Ga2AlSb3 (Imm2, no. 44) by HSE06@PBE -> theoretical direct gap E_g,dir 0.819 eV
AgCuCoSn (F-43m, no. 216) by PBEsol -> mean atomic volume 14.6 Å^3/atom
LaScTiBiO6 (Pm, no. 6), 2 GPa by PBEsol -> cell length a 5.150 angstrom, cell length b 3.490 angstrom, c 7.685 angstrom, crystal density 6.452 g/cm3, average nearest-neighbor distance ⟨d_NN⟩ 1.994 angstrom, shortest O–neighbor distance in the first coordination shell 1.794 angstrom
AlB5N6 (P-6m2, no. 187), 1 GPa by PBE+D3(BJ) -> mean atomic volume 9.6 Å^3/atom
Hf6CN5 (P-3m1, no. 164) by PBE -> cell length a 3.222 angstrom, c 15.77 angstrom, crystal density 13.50 g/cm3, average nearest-neighbor distance ⟨d_NN⟩ 2.268 angstrom
ordered Ge0.25Sn0.75S1.25Se0.75 (Pm, no. 6), (001) in-plane biaxial strain of -0.8% by PBE+D3(BJ) -> cell length a 6.305 angstrom, cell length b 3.647 angstrom, c 11.77 angstrom, crystal density 5.067 g/cm3, average nearest-neighbor distance ⟨d_NN⟩ 2.553 angstrom, shortest S–neighbor distance in the first coordination shell 2.439 angstrom
Pb4Sn3Se7 (R-3m, no. 166), (0001) in-plane biaxial strain of +1% by LDA -> cell length a 4.271 angstrom, c 71.75 angstrom, crystal density 7.638 g/cm3, average nearest-neighbor distance ⟨d_NN⟩ 2.986 angstrom, shortest Se–neighbor distance in the first coordination shell 2.963 angstrom, maximum first-shell Se–neighbour separation r_max 3.028 angstrom
Pb4Sb2O (I4/mmm, no. 139) by MACE-MPA-0 (machine-learned potential) -> mean atomic volume 28.9 Å^3/atom
MoSeTe (P63mc), +1.6% biaxial strain in the (0001) plane, other dimensions held by PBEsol0 -> theoretical direct gap E_g,dir 2.379 eV
Ca3ZnO4 (R-3m, no. 166) by LDA -> lowest optical phonon frequency at Γ (imaginary shown as negative) 80.16 1/cm
Ti2S3Se (P3m1) by PBE -> D(E) averaged from about 0.2 eV below to about 0.2 eV above E_F 0.216 states/eV per atom
PtNiRuSi6 (Imm2) by PBEsol -> crystal density 6.652 g/cm3, average nearest-neighbor distance ⟨d_NN⟩ 2.367 angstrom, cell length a 3.888 angstrom, cell length b 5.683 angstrom, c 11.83 angstrom, average distance from the Pt site to its 8 nearest neighbors 2.483 angstrom